Crystal & Space group & Functional & Result \\
\hline
hexagonal Y3FeGa5 & No. 189 & SOGGA & density of states within about 0.2 eV of the Fermi level 0.751 states/eV per atom; spin polarisation near the Fermi level -57.47 %; largest spin moment on one atom 1.422 μB \\
cubic NaAu3VTe4 & No. 215 & SevenNet-0 (machine-learned potential) & volume 32.0 Å³ per atom \\
NpB2Ge & R-3m & PBEsol & volume 15.3 Å³ per atom \\
tetragonal GdPd2Si2 & No. 139 & PBEsol & density of states within about 0.2 eV of the Fermi level 0.561 states/eV per atom; spin polarisation near the Fermi level -13.28 %; largest spin moment on one atom 7.002 μB \\